DFT results

With r²SCAN+rVV10 on rescaled r²SCAN geometries, we obtain for C in an interstitial position in ruthenium monoaluminide (RuAl) (Pm-3m) (under 1 bar each of CH4 and H2, if no compound forms) (remark: not checked against measurements) a log10 of the carbon solubility (atoms per host atom) at 100 °C of -22.1, a log10 of the carbon solubility (atoms per host atom) at 400 °C of -9.9 and a log10 of the carbon solubility (atoms per host atom) at 800 °C of -4.0.
Calculations on C bound to a monovacancy in metallic rhodium (Rh) (Fm-3m) (vacancies in equilibrium, under 1 bar each of CH4 and H2, if no compound forms) with RPBE on rescaled r²SCAN geometries (remark: not checked against measurements) yield a log10 of the carbon solubility (atoms per host atom) at 100 °C of -36.2, a log10 of the carbon solubility (atoms per host atom) at 400 °C of -17.4 and a log10 of the carbon solubility (atoms per host atom) at 800 °C of -8.4.